{"formula": "silver antimonate", "sg": "C2/m", "xc": "SCAN", "enthalpy of formation [eV/atom]": -1.03}
{"formula": "WTc2Ge", "sg": "Fm-3m", "xc": "r²SCAN", "enthalpy of formation [eV/atom]": -0.10}
{"formula": "Hf3ZnC2", "sg": "P63/mmc", "xc": "r²SCAN", "enthalpy of formation [eV/atom]": -0.73}
{"formula": "Zn13VO14", "sg": "P3", "xc": "r²SCAN", "enthalpy of formation [eV/atom]": -1.66}
{"formula": "Li2Y4W7O22", "sg": "P3", "xc": "r²SCAN", "enthalpy of formation [eV/atom]": -2.67}
{"formula": "Ru4AlSi3", "sg": "P4/mmm", "xc": "r²SCAN", "enthalpy of formation [eV/atom]": -0.73}
{"formula": "ScHf4Ti4N11", "sg": "P-1", "xc": "r²SCAN", "enthalpy of formation [eV/atom]": -1.78}
{"formula": "KSr2Ni2Ir4Si4As2", "sg": "I4/mmm", "xc": "r²SCAN", "enthalpy of formation [eV/atom]": -0.69}
{"formula": "HfMo2O6", "sg": "P21/c", "xc": "r2SCAN+U", "enthalpy of formation [eV/atom]": -2.62}
{"formula": "Sc3InN2", "sg": "P6_3/mmc", "xc": "r2SCAN+rVV10", "enthalpy of formation [eV/atom]": -1.69}
{"formula": "Ta7Hg2C6", "sg": "P-3m1", "xc": "r²SCAN", "enthalpy of formation [eV/atom]": -0.55}
{"formula": "K2Zr2SnO7", "sg": "Pnma", "xc": "r²SCAN", "enthalpy of formation [eV/atom]": -2.79}
{"formula": "TlGeF3", "sg": "R3m", "xc": "r2SCAN+rVV10", "enthalpy of formation [eV/atom]": -2.12}
{"formula": "Hf3HgB4Bi", "sg": "P3m1", "xc": "PBEsol", "enthalpy of formation [eV/atom]": -0.71}
{"formula": "HgInGaSnP4", "sg": "I-4", "xc": "r2SCAN+rVV10", "enthalpy of formation [eV/atom]": -0.21}
{"formula": "Ta16InSe7", "sg": "P4mm", "xc": "r2SCAN+rVV10", "enthalpy of formation [eV/atom]": -0.45}